Calculated properties

According to ωB97M-V//PBE0-D3(BJ), the gas-phase reaction ZnH(NEtMe) → Zn + HNEtMe (remark: not checked against measurements) has a molar enthalpy of reaction, Δ_rH_m, at 298 K of -2.6 kJ mol⁻¹, a reaction Gibbs free energy at 298 K and 1 bar of -36 kJ mol⁻¹, a reaction Gibbs free energy at 500 K and 1 bar of -60 kJ mol⁻¹ and a reaction Gibbs free energy at 700 K and 1 bar of -82 kJ mol⁻¹.